{"formula": "a Σ7(123) grain boundary in Rh with H in hole 1 and S in hole 3 and H for its roomy atom and P for its tight atom", "xc": "r²SCAN", "GB segregation energy E_seg per defect [eV]": -0.93, "grain boundary energy [J/m^2]": -0.83, "excess volume [Å]": 1.41, "specific resistance [fΩ m²]": 0.81}
{"formula": "Ga for Si in plane 5 (site 2, with 4 Si as neighbours) at a contact of amorphous Ti0.50Si0.50 on Si, sample 1", "xc": "HSE06 with spin–orbit coupling", "impurity segregation energy from the bulk [eV]": -0.81, "shift in the Schottky barrier for electrons [eV]": 0.856}
{"formula": "Ir Σ11(113) GB + P_i (site 1) + H_Ir (tight site)", "xc": "LDA (VASP, on a learned potential's structure, mesh ang: 32)", "GB segregation energy E_seg per defect [eV]": -0.95, "grain boundary energy [J/m^2]": -1.89}
{"formula": "Σ5(310) grain boundary in Cu with a vacancy at the loose site and substitutional S at the tight site", "xc": "r2SCAN (our DFT code, on a learned potential's structure)", "specific resistance [fΩ m²]": 1.118}
{"formula": "a Σ5(310) grain boundary in W with O in hole 1", "xc": "r2SCAN (our DFT code, on a learned potential's structure, mesh ang: 24)", "GB segregation energy E_seg per defect [eV]": -3.33}
{"formula": "SiF2 + H3Si–NH2 insertion reaction", "xc": "CCSD(T) at the basis limit", "well depth of the reactant complex [kJ mol⁻¹]": 49.07, "insertion TS energy relative to isolated reactants [kJ mol⁻¹]": 25.14, "ΔE_rxn [kJ mol⁻¹]": -158.20}
{"formula": "a Σ7(123) grain boundary in Mo with its roomy atom taken out and its tight atom taken out", "xc": "r²SCAN", "GB segregation energy E_seg per defect [eV]": -3.04, "grain boundary energy [J/m^2]": 2.017, "excess volume [Å]": 0.256, "specific resistance [fΩ m²]": 0.722}
{"formula": "O-doped Mo Σ11(113) GB (interstitial site 2)", "xc": "r²SCAN", "GB segregation energy E_seg per defect [eV]": -1.95, "grain boundary energy [J/m^2]": 1.09, "excess volume [Å]": 0.413}
{"formula": "Al-doped a-Ti0.33(Si,Ge)0.67/Si0.5Ge0.5 contact (sample 4, dopant on Ge site 4 in plane 3, next to 1 Ti, 1 Ge and 3 Si)", "xc": "HSE06 with spin–orbit coupling", "impurity segregation energy from the bulk [eV]": -0.76, "shift in the Schottky barrier for electrons [eV]": 0.500}
{"formula": "amorphous Ti0.50Si0.50 contact on Si (sample 1) with Sb in place of the Si atom at site 9 in the film (adjacent to 6 Ti and 3 Si)", "xc": "HSE06 with spin–orbit coupling", "impurity segregation energy from the bulk [eV]": -0.15, "shift in the Schottky barrier for electrons [eV]": -0.046}
{"formula": "+1%-strained Re(1 ML)/W(110) surface with adsorbed oxygen", "xc": "PET-MAD (a learned potential)", "O adatom adsorption energy (1/4 ML) [eV]": -4.19, "differential O adsorption energy from 1/4 to 1/2 ML [eV]": -4.12, "differential O adsorption energy from 1/2 to 1 ML [eV]": -3.59, "ν⊥(O) at 1/4 ML [cm⁻¹]": 468}
{"formula": "Σ13(134) grain boundary in Ir with C at interstitial site 3, F at the roomy substitutional site and N at the tight substitutional site", "xc": "r2SCAN (our DFT code, on a learned potential's structure, grain ang: 11.5, mesh ang: 24, relaxed ang: 8.5)", "GB segregation energy E_seg per defect [eV]": -1.39, "grain boundary energy [J/m^2]": 0.11}
{"formula": "amorphous Ti0.50(Si,Ge)0.50 contact to Si0.5Ge0.5 with Si replaced by P at film site 3 (sample 17, neighbouring atoms 3 Ti, 1 Ge and 2 Si)", "xc": "a tunnelling model on HSE06 with spin–orbit coupling", "log₁₀ of contact resistivity ρc in Ω-cm²": -8.79}
{"formula": "C making the Si(0)-Si(+3)-O diffusion jump at the (110)-oriented Si/SiO2 boundary subjected to -3.5% strain (structural model A, entry no. 62: 2.34 Å Si-Si bond, 150° Si-O-Si angle)", "xc": "HSE06", "reaction energy of the hop [eV]": 3.58, "migration energy [eV]": 3.63}
{"formula": "a Σ11(332) grain boundary in Rh, second form, with C in hole 1 and H in hole 2 and S for its roomy atom and C for its tight atom", "xc": "r2SCAN (our DFT code, on a learned potential's structure, mesh ang: 32)", "GB segregation energy E_seg per defect [eV]": -0.3, "grain boundary energy [J/m^2]": 0.89}
{"formula": "oxygen on V(110), after 1000 L of O2 at 250 K", "xc": "kinetic Monte Carlo on r2SCAN (VASP)", "oxygen coverage [ML]": 1}
{"formula": "expulsion of C2F4 from F3Si–CF2CF3", "xc": "CCSD(T) (Psi4, jul-cc-pV(D+d)Z)", "reaction barrier height ΔE‡ [eV]": 1.952}
{"formula": "Si jump Si²⁺ → O → C with carbon in place of Si³⁺ in Si(110)/SiO2 interface model D (across no. 12, Si-O-Si bond angle of 134°)", "xc": "HSE06", "energy of formation relative to the atom in the silicon crystal [eV]": 2.49, "reaction energy of the hop [eV]": -0.930}
{"formula": "boron impurity occupying silicon site 1 in plane 5, surrounded by 4 Si, at an amorphous Ti0.50Si0.50 contact on silicon (sample 5)", "xc": "HSE06 with spin–orbit coupling", "impurity segregation energy from the bulk [eV]": -0.83, "shift in the Schottky barrier for electrons [eV]": 0.980}
{"formula": "O2 on Co(0001) at an oxygen coverage of 1/2 ML", "xc": "HSE06 (VASP)", "O2 dissociation barrier [eV]": 1.04, "reaction energy for dissociative O2 adsorption [eV]": -1.28, "work function of the surface before the arrival of O2 [eV]": 6.15}
{"formula": "GeH(CH3) + H3C–SiH3 insertion reaction", "xc": "MP2 (Psi4)", "ΔE_rxn [kJ mol⁻¹]": -154.02}
{"formula": "Cu Σ11(113) GB + S_i (site 1) + O_Cu (tight site)", "xc": "r²SCAN", "GB segregation energy E_seg per defect [eV]": -0.46, "excess volume [Å]": 3.29}
{"formula": "C-doped Rh Σ11(332) GB (interstitial site 1)", "xc": "HSE06 (our DFT code, on a learned potential's structure, coarse mesh)", "GB segregation energy E_seg per defect [eV]": -0.0900}
{"formula": "Ru (10-12) GB with S_i (site 1) + O_i (site 3)", "xc": "r2SCAN (CP2K, on a learned potential's structure, mesh ang: 28, transmission mesh ang: 130)", "specific resistance [fΩ m²]": 0.939}
{"formula": "H-doped Ir Σ11(113) GB (interstitial site 1)", "xc": "r2SCAN (our DFT code, on a learned potential's structure, mesh ang: 32)", "GB segregation energy E_seg per defect [eV]": -0.39, "grain boundary energy [J/m^2]": 0.0900}
{"formula": "the insertion of SiH2 into H3Si-OH", "xc": "ωB97M-V (PySCF)", "well depth of the reactant complex [kJ mol⁻¹]": 62.57}
{"formula": "H hopping along Si⁰-Si¹⁺-O at a Si(110)/SiO2 interface, model G (entry 52: Si-Si 2.37 Å, Si-O-Si 150°)", "xc": "HSE06", "migration energy [eV]": 0.14}
{"formula": "O_ads on Pd(111) (O2 dose 3 L, dosing temperature 350 K)", "xc": "r2SCAN (VASP)", "ΔE_ads for the last O atoms to adsorb [eV]": -1.59, "mean Ead of atomic oxygen [eV]": -1.61}
{"formula": "atomic oxygen on the Tc monolayer supported on Ir/Re(0001) at a strain of +6%", "xc": "BEEF-vdW (VASP)", "O adatom adsorption energy (1/4 ML) [eV]": -3.73, "Φ(1/4 ML) − Φ(clean) [eV]": 0.12}
{"formula": "Ru (11-23) GB with S at both interstitial site 2 and the small-volume substitutional site", "xc": "r2SCAN (CP2K, on a learned potential's structure, mesh ang: 28, transmission mesh ang: 130)", "specific resistance [fΩ m²]": 0.964}
{"formula": "SiH(GeH3) + H3Si–SeH insertion reaction", "xc": "CCSD(T) at the basis limit", "insertion TS energy relative to isolated reactants [kJ mol⁻¹]": -46.95, "ΔE_rxn [kJ mol⁻¹]": -232.29}
{"formula": "oxygen on Rh(111), after 100 L of O2 at 300 K", "xc": "r2SCAN (VASP)", "ΔE_ads for the last O atoms to adsorb [eV]": -1.55, "mean Ead of atomic oxygen [eV]": -1.99}